Simulation summary

| Formula | Space group | System | Theory | Remark | Result |
|---|---|---|---|---|---|
| greenockite (CdS) | - | Ir-on-Cd substitution (IrCd), chemical potentials referenced to the elemental phases | r2SCAN+rVV10 with HSE06 band edges | not checked against measurements | defect formation energy with EF halfway between the VBM and CBM 3.53 eV; preferred defect charge q with the electron chemical potential at mid-gap 0.00 e |
| Si(CH3)3(N(C(CH3)(NCH3))(CH3))* dissociation to Me-amd* and Si(CH3)3* on a cobalt (0001) surface | - | Me-amd: N,N'-dimethylacetamidinate | harmonic transition-state theory on r2SCAN+rVV10//rev-vdW-DF2 | the same calculation in rev-vdW-DF2 missed its lab check on barriers | log10(kf/s⁻¹) at 200 °C 2.6; log10(kf/s⁻¹) at 300 °C 4.4; log10(kf/s⁻¹) at 400 °C 5.6; log10 kb (s⁻¹ per site, unit coverages) at 300 °C -3.9; log10 of the reactive sticking coefficient at 300 °C -2.4 |
| diamond cubic Si | No. 227 | complex of Cl in an interstitial position and a substitutional C impurity (Cl_i–C_Si), total magnetic moment 1 μB for q = 0 and 0 μB for q = -1, metastable configuration at q = 0 | DD-r2SCAN + one-dimensional multiphonon theory with HSE06 coupling | it has rearranged away from the named sites; such values missed their lab check badly, and real capture can be far faster | σn (direct multiphonon, 300 K, q = 0) 9.1e-16 cm² |
| interstitial H near the interface of SiO2 on Si0.75Ge0.25(110) strained to Si | - | 0.2 Å into the Si0.75Ge0.25 from interface 1, bonded to 1 Si at charge +1, bonded to 1 Si at charge -1 | HSE06 | one site in one model; its rebonding leaves an atom further out short of a bond; its depth differs with its charge | spin-only total magnetic moment of the supercell, charge state -1 0.00 μ_B; shortest bond length of the H atom, to Si, charge state -1 1.500 Å; net atomic charge on the H atom from IAO population analysis, charge state -1 -0.11 e |
| intergranular diffusion of N along the Σ5 (001) twist grain boundary of fcc Cu | - | - | r²SCAN | this method missed its lab check | E_segr vs the solute in its ground-state site in bulk Cu (<0 = bound) -0.66 eV |
| corundum (Al2O3) | - | complex of a vacancy on the O sublattice and a N-on-O substitution (VO–NO), total magnetic moment 1 μB for q = 0 and 0 μB for q = -1 | HISS | this method missed its lab check | E(1−/0) - E_VBM 5.42 eV; E_CBM - E(1−/0) 4.03 eV |
| monoclinic HfO2 | No. 14 | complex of a W-on-Hf substitution and a Si-on-Hf substitution (WHf–SiHf), total magnetic moment 1 μB for q = -1 and 2 μB for q = -2, metastable configuration at q = -2 | DD-r2SCAN | may be a broken-symmetry spin state; such barriers missed their lab check, and real ones can be far lower | classical thermal barrier for electron capture from the 1D configuration-coordinate model, starting charge state -1 0.01 eV; activation barrier for capture of an electron at charge -1, Marcus model 0.02 eV |
| C at the O site in amorphous HfO2 and amorphous SiO2 between TiN(001) electrodes with 1.7 additional O per nm² | - | in the electrode's outer plane at interface 2 (with the amorphous SiO2), at a site bonded to 1 Si + 1 Ti, 8.6×10¹³ per cm² | HSE06 | one site in one model; the defect moves or rebonds away from this site; includes a wider rearrangement of the stack; only its sign was checked against measurements | electron barrier shift (positive for an increase in effective work function) 0.04 eV |
| *RuCl2(CO)3 → *RuCl(CO)3 + *Cl on the Al/Ru-terminated RuAl(110) facet | - | - | harmonic transition-state theory on RPBE//rev-vdW-DF2 | the barrier may be too low, as DFT didn't follow the whole path; it probably has a faster way to split | log10(kf/s⁻¹) at 200 °C 10.8; log10(kf/s⁻¹) at 300 °C 11.0; log10(kf/s⁻¹) at 400 °C 11.1; log10 kb (s⁻¹ per site, unit coverages) at 300 °C 7.3; log10 of the reactive sticking coefficient at 300 °C 0.0 |
| Al2Y | Fd-3m | interstitial N next to a vacancy of Y | r²SCAN | - | point-defect relaxation volume from a 192-site supercell calculation 3.8 Å3; nearest defect atom–Al distance 1.88 Å; separation between the N defect and the vacancy center 1.93 Å; Bader charge of the N defect atom -2.19 e |
| polar Pca2_1 ZrO2(111) slab between the (0001) faces of two ruthenium electrodes shorted together | - | 6 cation planes thick, hcp Ru strained to fit the film, abrupt single-domain model, polarization counted from cubic fluorite, with 1/2 O removed and 1/2 N added for each outermost cation at its top interface, at the bottom electrode | r2SCAN+rVV10 | this method missed its lab check; includes any change in the interface's bonding | electron barrier change ΔΦn upon polarization switching (away from the electrode minus toward it) -0.28 eV; effective screening length of the metal–ferroelectric interface -0.037 Å |
| SiH3N(CH3)2* → SiH2N(CH3)2* + H* on Ta-precovered, Si-terminated TaSi2(10-12) (17.7 Ta/nm²) | - | lateral cell area: 1.53 nm² | RPBE//rev-vdW-DF2 | an adsorbed state may be short-lived; it may split as it lands; the layer has a lower arrangement that the search missed | intrinsic activation energy of the surface step, from the adsorbed reactant 0.29 eV |
| MgO | No. 225 | complex of a Ti-on-Mg substitution and a Ga-on-Mg substitution (TiMg–GaMg), charge 0, spin 1/2, about C2v symmetry, nucleus: O with 1 Ga at 2.08 Å and 5 Mg at 2.12 to 2.15 Å, 4.35 Å from the atom with the most spin, mean of 2 alike | HSE06 | this charge is never the stable one | principal component of A(¹⁷O) with the smallest absolute value 15.3 MHz; principal component of A(¹⁷O) with the second-largest magnitude 15.3 MHz; largest-magnitude principal value of the ¹⁷O hyperfine tensor 20.8 MHz; core spin-polarisation contribution to A_iso(¹⁷O) -1.34 MHz |
| gaseous Ti(acac)Cl3 | - | acac: acetylacetonate | ωB97X-D3(BJ) | - | dipole moment 7.72 D |
| dissociation of adsorbed SiF into adsorbed F and Si on Pt(111) | - | - | rev-vdW-DF2 | the saddle has no imaginary mode on a rigid slab | transition-state F–Si bond length for the bond being broken 2.83 Å; net adsorbate charge at the transition state from Bader analysis 0.64 e; ZPE correction to the forward barrier -0.04 eV |
| CO on GaN(10-10) with full OH coverage of the top Ga atoms and full H coverage of the top N atoms (one per atom) | - | 1.01 intact molecules per nm² | r2SCAN+rVV10 | not checked against measurements; at best metastable, as a reacted form is lower in r2SCAN+rVV10 | adsorption energy, defined as E(adsorbate/surface) − E(surface) − E(free adsorbate) -0.22 eV |
| near-interface oxygen vacancy in the Al2O3/In-terminated InP(001) stack | - | 3.3 Å into the amorphous Al2O3 from interface 2, the lower cation-terminated (001) face of InP against Al2O3, at a site bonded to 3 Al | HSE06 | one site in one model | spin-only total magnetic moment of the supercell, charge state 0 0.00 μ_B; shortest distance between Al atoms on opposite sides of the vacancy, charge state 0 2.69 Å |
| clean Ru(0001) | - | band of the antisymmetric C-H stretch of CH3 bonded to C (4 modes per cell) at the reacting site after the step ZnEt* → Zn* + Et* (earlier: ZnEt2 dissociates at its bond to Et), A_cell = 1.0 nm² | r2SCAN+rVV10 | the product may have lower forms | mean bond length ⟨r⟩ of the stretching bonds 1.093 Å; Cartesian spring constant between the bonded atoms along the internuclear axis 29.8 eV/Å² |
| non-crystalline In-Zn oxide of metal composition In:Zn = 1:1 | - | O atom (neighbours Zn at 2.10 Å (which has 4 O), In at 2.19 Å (5 O), Zn at 2.21 Å (5 O), In at 2.30 Å (6 O); 2.35 Å from the defect) at an O vacancy (charge +2; the missing O was bonded to 2 In and 2 Zn; nearest metals Zn at 2.1 Å, In at 2.3 Å, Zn at 2.5 Å, In at 3.0 Å and In at 3.6 Å), broadening = 1 eV, energy calibrated to expt. ZnO peak | LAK with a full core hole on r2SCAN geometries | not checked against measurements; a learned potential made the glass; includes a lasting rearrangement of the glass | cross section at the 1st of 2 maxima in the O K-edge NEXAFS spectrum 1.18 Mb; O K-edge XANES peak height (absolute cross section, 2nd of 2 peaks) 0.63 Mb |
| gas-phase ion-pair formation e⁻ + ZrF4(NCMe) → ZrF3(NCMe)⁺ + F⁻ + e⁻ | - | NCMe: acetonitrile | CCSD(T)//ωB97X-D3(BJ) | not checked against measurements | thermochemical threshold Eth(0 K) 9.04 eV |
| non-crystalline In-Ga oxide of metal composition In:Ga = 1:5 | - | Ga atom (with a share of the trapped electrons; neighbours O at 1.82, 1.86 and 1.91 Å; nearest metal Ga at 2.43 Å; 1.27 Å from the defect) at an O vacancy (charge 0; the missing O was bonded to 1 In and 2 Ga; nearest metals Ga at 1.3 Å, Ga at 1.8 Å, In at 2.4 Å, Ga at 3.3 Å and Ga at 3.6 Å) | r²SCAN | a learned potential made the glass | change in atomic-sphere s occupancy Δns (same atom, with the defect minus without) 0.09 |
| α-cristobalite SiO2(101) terminated by 4.9 non-geminal single silanol groups per nm² | - | reaction O-Co(C5H5)* + H2O2 → O-Co(OOH)* + CpH (co-reactant's ligand exchange; following O-H* + CoCp2 → O-Co(C5H5)* + CpH; the grafted Co is bonded to one O and one OH of the surface), lateral cell area of 1.63 nm² | transition-state theory on r2SCAN+rVV10 | this method missed its lab check on barriers; a lower path may exist; a spin crossing wasn't calculated; the products lie above the transition state; the reference surface isn't in its lowest form; the reference surface relaxed to a lower form; the surface rearranged as it relaxed | log k (base 10, s⁻¹) referenced to the adsorbed state, T = 300 °C 7.2; log k (base 10, s⁻¹) referenced to the adsorbed state, T = 400 °C 8.2 |
| otherwise clean AlN(11-20) | - | reaction H2O(g) + C2H5* → OH* + C2H6(g) (exchange with a surface group; the molecule's H atom bonds to the surface group's C atom, and the rest of the molecule stays on the surface) at a surface Al atom, a neighbouring N bears H, 1.07 nm² cell | HSE06-D3(BJ)//r2SCAN+rVV10 | not checked against measurements | net energy change from isolated reactants to isolated products -1.45 eV |
| fluorinated β-Ga2O3(010) (terminal F 2.9 nm⁻², bridging F 8.7 nm⁻²) | - | surface Ga atom (bonded to 2 O and 2 F, and to Cl of the adsorbate; 1.2 Å below the adsorbate-free surface's top heavy atom; one of 2 alike) beside reacted SiMe3Cl (split into C3H9Si (on F) and Cl (on Ga)), coverage 0.73 × 10¹⁴ cm⁻² | HSE06 ΔSCF on r2SCAN+rVV10 geometries | its lab check passed, but had no case like this; the surface is metastable, as it has a lower form; other products may be lower | Ga 2p3/2 core-level shift with respect to the substrate line 0.91 eV |
| monoclinic ZrO2 | - | complex of a native O interstitial and a Nb-on-Zr substitution (O_i–Nb_Zr), charge -2, spin 1/2, about C1 symmetry, nucleus: O with 1 Nb at 2.04 Å, 3 Zr at 2.14 to 2.85 Å and 1 O at 2.32 Å, 2.04 Å from the atom with the most spin | HSE06 | - | principal component of A(¹⁷O) with the smallest absolute value 4.13 MHz; principal component of A(¹⁷O) with the second-largest magnitude 5.94 MHz; largest-magnitude principal value of the ¹⁷O hyperfine tensor -7.36 MHz; core spin-polarisation contribution to A_iso(¹⁷O) 1.23 MHz |
| Pd2Al3 | No. 164 | D513, tensile strain along [2-1-10], remaining stresses relaxed | r²SCAN | - | interatomic distance of the most elongated Pd-Al neighbor pair at 12.5% strain in tension 2.765 Å |
| zincblende CdTe | - | Er-on-Cd substitution (ErCd) | r2SCAN+rVV10 with HSE06 band edges | this method missed its lab check | q_max (stable charge states) 1 e; minimum stable charge state 0.00 e |
| WSi2 | No. 139 | vacancy-mediated Ca diffusion, on the Si sublattice, in a pair with one Si vacancy | r²SCAN | - | QTAIM charge of Ca in the ground-state configuration 1.11 e; magnetic moment of Ca in the lowest-energy state 0.06 μ_B; relaxation volume in the lowest-energy state 8.9 Å3; shortest Ca–W interatomic distance in the most stable configuration 2.59 Å; shortest Ca–Si interatomic distance in the most stable configuration 2.65 Å |
| amorphous In-Ga-Zn oxide (In:Ga:Zn = 1:1:2) | - | In atom (bonded to 6 O; 2.66 Å from the defect) at interstitial H (charge +1; as a hydroxyl; nearest metals Zn at 2.4 Å, Zn at 2.4 Å, Zn at 2.5 Å, In at 2.7 Å and Zn at 2.8 Å) | HSE06 on r2SCAN geometries | such values missed their lab check, which had only other elements; a learned potential made the glass; includes a lasting rearrangement of the glass | ¹¹⁵In quadrupole coupling C_Q (eQV_zz/h) -264 MHz |
| TiSi2 | No. 70 | V randomly substituted for Ti, 9% of Ti sites, equivalent to 2.9 per 100 total lattice sites, no thermal vibrations, isotropic average | PBEsol + Kubo-Greenwood | the extrapolation to zero broadening is over 20% unsure; may be somewhat high, as the method gives the perfect crystal a resistivity too | ρ0 8.4 μΩ-cm; ratio of residual resistivity ρ0 to defect content 2.9 μΩ cm per % of sites |
| P21/c HfO2 with 12.5% of the cations replaced by Al and 6.25% by Mo | - | cell and ions relaxed to zero stress, single Hf26Al4Mo2O64 SQS cell | r2SCAN+rVV10 | - | O effective coordination number 3.1; mean bond length around O 2.065 Å |
| MoF5* → MoF4* + F* on Si-terminated tetragonal MoSi2(112) with 14.5 F/nm² preadsorbed | - | lateral cell area: 1.24 nm² | optB88-vdW//rev-vdW-DF2 | the same calculation in rev-vdW-DF2 missed its lab check on clean surfaces' barriers; the surface itself rearranges; the layer rearranges into a lower form than its reference; an adsorbed state may be short-lived; it may split as it lands; the layer has a lower arrangement that the search missed; counts from the reactant's rearranged layer; the top may be too high, as its layer is in a higher form than the reactant's; may include a further rebuilding of the surface | intrinsic activation energy of the surface step, from the adsorbed reactant 1.56 eV |